VASP (PBEsol with hybrid band edges) predicts that MoSe₂ grown at 1100 °C (anion share 0.7) with Nb at a doping level of 10^18 cm⁻³ has a log10 p (cm^-3) of 17.32, an acceptor level E_A of 0.147 eV, a log₁₀(solubility/cm⁻³) of 20.77 and a dopant supersaturation of -1.34 eV.